DFT results

When Ti3Zn2Cd (Cmmm) is calculated with LDA, the computed band gap is 0.0 eV.
We ran PET-MAD-S 1.6 (machine-learned potential) on InGaYP3 (P63mc) (remark: without LO-TO splitting) and found that its highest zone-center phonon frequency is 365 cm-1.
When Mg2SeTe (P3m1, #156) (biaxial ε∥ = -0.5%, (0001) plane) is calculated with r²SCAN, the volume is 30 Å³/atom.
We ran SevenNet-l3i5 (machine-learned potential) on Y2Cu2GeSn (P-6m2, #187) (remark: without LO-TO splitting) and found that its highest zone-center phonon frequency is 223 cm-1.
When BaMg2InGa (I4mm, #107) is calculated with OFR2, the formation energy is -0.4 eV/atom.
We ran PET-OMAD-S (machine-learned potential) on RbIrTe2 (P-3m1) and found that its shear modulus (Hill average) is 26.55 GPa, its Young's modulus (Hill average) is 67.50 GPa, its elastic constant C11 is 102.9 GPa, its elastic constant C12 is 37.73 GPa, its elastic constant C13 is 27.18 GPa and its elastic constant C33 is 65.91 GPa.
We ran LDA on Mg5S4Te (I-4m2, #119) (biaxial ε∥ = +0.75%, (001) plane) and found that its volume is 24 Å³/atom.
When Cs2AgAs (Cmcm, #63) (biaxial ε∥ = +4.5%, (001) plane) is calculated with PBEsol, the lowest optical phonon at the zone centre (negative if imaginary) is 33.41 cm⁻¹.
We ran r²SCAN on Au3In (Pmmn, #59) (pressurized to 3 GPa) and found that its density is 16.28 g/cm³ and its change in volume is -2.221 %.
We ran PET-OMat-S (machine-learned potential) on TaTiWMo (F-43m, #216) and found that its bulk modulus is 198 GPa.
We ran PBEsol on InAl4Sb5 (I-4m2, #119) (remark: doubtful) and found that its static dielectric constant is 14.
We ran MACE-MPA-0+D3(BJ) (machine-learned potential) on SrNbSbO6 (Cm) (remark: without LO-TO splitting) and found that its highest zone-center phonon frequency is 819 cm-1.